First-principles data

r2SCAN+D3(BJ) gives a neutral Li interstitial in Li2PdBr6 [P-31m] (27-atom cell) a maximum host-atom displacement of 0.130 angstrom.

PBEsol predicts that a neutral cadmium self-interstitial (Cd_i) in EuCd11 intermetallic [I41/amd] (24-atom supercell) has a maximum host-atom displacement of 0.919 angstrom.

r2SCAN gives neutral carbon at an interstitial site (C_i) in barium magnesium palladium antimonide (Ba2MgPd4Sb3) [P-4m2] (30-atom supercell) a maximum host-atom displacement of 0.381 angstrom.

r2SCAN gives a neutral yttrium self-interstitial (Y_i) in CaLa9Y2 intermetallic [P4/mmm] (24-atom supercell) a maximum host-atom displacement of 2.167 angstrom.